Computed values

Fe on Ga's site next to Hf on Ga's site in β-Ga2O3 [C2/m] (in its lowest form at each charge) was studied in HSE (remark: the supercell may bias an open shell's anisotropy; not checked against measurements), where its rate of change of formation energy with (001) in-plane biaxial tensile strain at charge 0 equals -182 meV/% and its dE_f/dε (uniaxial stress ∥ [100], tensile ε > 0, q = 0) equals -42 meV/%.

the gas-phase protolysis Cu(dmap)2 + H2O2 → Cu(dmap)(OOH) + Hdmap (Hdmap: 1-dimethylamino-2-propanol, dmap: 1-dimethylamino-2-propoxide) was studied in r2SCAN-D4//ωB97X-D3(BJ) (remark: the same calculation in ωB97M-V missed its lab check on transition metals' reaction enthalpies), where its 298 K reaction enthalpy equals 58.8 kJ/mol.

Within ωB97X-D3(BJ), the transition state of the gas-phase ligand exchange InF3 + SiH2Cl2 → InHF2 + SiHCl2F (singlet path) is found to have an abs(ν_imag) of 66 1/cm, a length of the extra indium-silicon bond connecting the two reaction partners of 2.96 Å, an order of the additional indium-silicon bond between the two reacting species from Mayer analysis of 0.16 and a Hirshfeld fragment charge (first reactant) of -0.01 e.

One impact of a neutral 25 eV Ar atom on initially bare Si(100), with buckled dimers (p(2×2)), after adding 13.5 F per nm² (incident along the normal, aimed at a point 0.1 Å from the highest atom, which is F, on a line that passes 0.10 Å from F 1.0 Å above the top and 1.01 Å from Si 0.2 Å below the top, slab at 0 K) was studied in r2SCAN molecular dynamics (remark: the slab is thin for this impact; one trajectory, not a mean), where its end-of-run kinetic energy of the non-escaping atoms at t = 530 fs equals 2.44 eV, its ΔPE at the last time step (530 fs) equals 9.30 eV and its accumulated damping loss E_damp to the surrounding solid at the last time step (t = 530 fs) equals 12.74 eV.

The reaction S-S + H2 → S-H + H-S of one molecule with one S-S bond in GeS2 in the amorphous state (at one 2.06 Å bond picked for a low transition state, for a low product and as typical, with the attacked S bonded to 1 S and 1 Ge, and the leaving S to 1 S and 1 Ge at an angle of 101° to the bond) was studied in r2SCAN on r2SCAN+rVV10 geometries (remark: not checked against measurements; a learned potential made the glass), where its reactant complex energy with respect to the isolated molecule and the empty glass equals -0.01 eV.

An In atom (bonded to 6 O; 3.90 Å from the defect) at interstitial H (charge +1; as a hydroxyl; nearest metals In at 2.4 Å, In at 2.7 Å, In at 2.8 Å, In at 2.9 Å and In at 3.7 Å) in In2O3 in the amorphous state was studied in r²SCAN (remark: such values missed their lab check, which had only other elements; a learned potential made the glass; the sign means little, as η is near 1), where its ¹¹⁵In quadrupolar coupling constant C_Q equals -251 MHz and its asymmetry ηQ of the quadrupole coupling tensor equals 0.99.

Within r2SCAN on HSE06 geometries, Al on Hf's site next to W on Hf's site in HfZrO4 [Pc] (polar orthorhombic phase, Hf and Zr in alternate (001) planes, charge -1, spin 1, about C1 symmetry, nucleus: Zr with 7 O at 2.09 to 2.29 Å, 3.38 Å from the atom with the most spin) (remark: not checked against measurements) is found to have a CQ(⁹¹Zr) of 30.1 MHz.

An O atom (bonded to 2 In and 1 Ga at 1.81 to 2.22 Å) in a-In–Ga–Zn–O with cation ratio In:Ga:Zn = 3:2:1 (melt-quench model no. 3, without defects) was studied in HSE06 on r2SCAN geometries (remark: such values missed their lab check; a learned potential made the glass; the sign means little, as η is near 1), where its ¹⁷O C_Q equals 5.22 MHz.

atomic I adsorbed on Ni-terminated δ-Ni2Si(100) (axes b < a < c) precovered with 13.4 Si per nm² (1.05 nm² cell) was studied in optB88-vdW//rev-vdW-DF2 (remark: the same calculation in rev-vdW-DF2 missed its lab check on clean surfaces; the surface itself rearranges), where its surface binding energy of the adsorbate, Eb (negative if bound) equals -2.78 eV and its E_ads − E_ads(clean surface), positive if weaker equals 0.29 eV.

Within transition-state theory on rev-vdW-DF2, one N adatom on bare α-quartz SiO2(0001) with a siloxane-closed (Si–O–Si) termination (remark: the same calculation in r2SCAN+rVV10 missed its lab check on barriers; the adatom is metastable, as it's lower once it enters or rearranges the surface; the prefactor is assumed, and may be tenfold off; only a scale, as the barrier is under 3 kT) is found to have an adatom hop rate per path along the easy diffusion direction at 25 °C of 4e+12 s⁻¹, an adatom hop rate per path along the easy diffusion direction at 100 °C of 5.5e+12 s⁻¹, an adatom hop rate per path along the easy diffusion direction at 250 °C of 8.5e+12 s⁻¹ and an adatom hop rate per path along the easy diffusion direction at 400 °C of 1.2e+13 s⁻¹.

Within HSE, the Zr–Al complex (Zr_Sc–Al_Sc) in C-type scandium oxide (ground-state configuration in each charge state) (remark: not checked against measurements) is found to have a relaxation volume at charge +1, Fermi level at the top of the valence band of -6.7 Å³, a charge-state +1 relaxation volume, Fermi level pinned to the conduction band edge of -5.4 Å³, a lower bound over defect orientations of the formation energy change per unit tensile biaxial strain in the (001) plane, charge +1, Fermi level at VBM of 85 meV/%, a maximum dE_f/dε over defect orientations for biaxial tensile strain in the (001) plane, q = +1, EF at the VBM of 88 meV/%, a strain sensitivity of the defect formation energy under [110] uniaxial tensile stress, signed minimum over orientations (q = +1, Fermi level at VBM) of 25 meV/% and a maximum strain derivative of the defect formation energy over orientations, uniaxial tension along [110], charge state +1, Fermi level at the VBM of 40 meV/%.

the WF6* → WF5* + F* step on Si-terminated t-WSi2(112) at a CH3 precoverage of 4.8 nm⁻² (slab area 1.24 × 10⁻¹⁴ cm² per cell) was studied in rev-vdW-DF2 (remark: this method missed its lab check on clean surfaces' barriers; the layer rearranges into a higher form than its reference, and a lower one may exist; DFT didn't follow the whole path; it binds differently on the clean surface; the clean surface's value is doubtful), where its ΔEa,app (covered − clean), with gas-phase reference states equals 2.16 eV.

Within r²SCAN, an O atom (bonded to 3 In at 2.04 to 2.10 Å) in amorphous In-Ga-O with In:Ga = 1:1 (melt-quench model no. 7, without defects) (remark: such values missed their lab check; a learned potential made the glass) is found to have a ¹⁷O C_Q of 5.02 MHz and an asymmetry ηQ of the quadrupole coupling tensor of 0.53.

Within HSE, a Sc dopant on a Ba site (Sc_Ba) in tetragonal perovskite barium titanate (remark: the perfect host is probably unstable at 0 K) is found to have a shortest Sc–O separation, defect charge +1 of 2.04 Å and a Sc displacement from the ideal lattice site, charge state +1 of 0.92 Å.

Within r²SCAN, the 14 Ga atoms in a-In–Ga–Zn–O with cation ratio In:Ga:Zn = 2:1:2 (melt-quench model no. 5, without defects) (remark: such values missed their lab check; a learned potential made the glass) is found to have a site-averaged absolute value of C_Q for ⁷¹Ga (all Ga sites) of 16.3 MHz, a ⁷¹Ga QCC C_Q (mean magnitude over the 11 atoms with oxygen coordination number 4) of 16.8 MHz and a ⁷¹Ga QCC C_Q (mean magnitude over the 3 atoms with oxygen coordination number 5) of 14.2 MHz.

A surface Zn atom (bonded to 4 O; 1.3 Å below the adsorbate-free surface's top heavy atom; Zn-O 1.95 to 2.03 Å) beside the adsorbed product of the step OH* + AcOH → OAc* + H2O on hydroxylated wz-ZnO(0001) (5.6 μ-OH nm⁻²) (θ = 0.92 nm⁻²) was studied in r2SCAN ΔSCF on r2SCAN+rVV10 geometries (remark: the slab has an unscreened polarization field; the slab's own field lowers the top's lines by roughly 0.2 eV against the substrate's; its calibration, in a metal, may not carry over; the product may have lower forms), where its Zn 2p3/2 BE (vs. E_vac of the adsorbate-free surface, one-point calibration to experiment) equals 1024.34 eV.